{"formula": "bare Cu2O(111)", "case": "surface Cu atom (bonded to 2 O; 0.7 Å below the surface's top heavy atom; one of 12 alike)", "xc": "HSE06 ΔSCF on r2SCAN+rVV10 geometries", "remark": "its lab check passed, but had no case like this; another termination may be more stable; the surface is metastable, as it has a lower form; less sure, as electrons probably drifted into a level that the hole pulls down; less sure for a transition metal in a compound", "EB(Cu 2p3/2) − EB(substrate Cu 2p3/2) [eV]": 0.31}
{"formula": "bare (100) face of MgO", "case": "N atom (bonded to 3 Si, and to Mg of the surface) of intact adsorbed trisilylamine, surface coverage 0.71 nm⁻²", "xc": "PBEsol ΔSCF on r2SCAN+rVV10 geometries", "remark": "not checked against measurements; at best metastable, as a reacted form is lower", "XPS chemical shift of N 1s vs. N bonded to 3 Si in SiH₃(NSi₂H₆)(g) [eV]": -1.55}